rev-vdW-DF2 predicts that Si/Ti-terminated TiSi(210) with one outermost Si atom replaced by Hf (lattice constants b < c < a) has a height of Hf above the clean surface's top atoms of 0.60 Å, a displacement of Hf from the lattice site of 0.60 Å, a distance from Hf to the nearest Si of 2.60 Å, a distance from Hf to the nearest Ti of 2.74 Å, a Bader charge of Hf of -0.11 e and a largest displacement of a host atom of 0.19 Å.
rev-vdW-DF2 gives a single Hf_Si substitution 5.1 Å below the Si-terminated (021) surface of C49-TiSi2 (a<c<b cell choice) (remark: the real surface would probably be partly covered by its own adatoms) a height of Hf above the clean surface's top atoms of -4.97 Å, a displacement of Hf from the lattice site of 0.12 Å, a distance from Hf to the nearest Si of 2.64 Å, a distance from Hf to the nearest Ti of 2.75 Å, a Bader charge of Hf of 0.99 e and a largest displacement of a host atom of 0.21 Å.
rev-vdW-DF2 gives the Hf_Si defect 2.6 Å beneath the Si/Ti-terminated (0001) surface of Ti5Si3 a height of Hf above the clean surface's top atoms of -2.52 Å, a displacement of Hf from the lattice site of 0.20 Å, a distance from Hf to the nearest Ti of 2.66 Å, a distance from Hf to the nearest Si of 2.79 Å, a Bader charge of Hf of -0.45 e and a largest displacement of a host atom of 0.26 Å.
rev-vdW-DF2 predicts that Hf_Si in ScSi(010) (Sc-terminated, site depth 5.4 Å) (axes c < a < b) (remark: run without spin, though it may be magnetic) has a height of Hf above the clean surface's top atoms of -5.15 Å, a displacement of Hf from the lattice site of 0.23 Å, a distance from Hf to the nearest Si of 2.62 Å, a distance from Hf to the nearest Sc of 2.83 Å, a Bader charge of Hf of -0.33 e and a largest displacement of a host atom of 0.30 Å.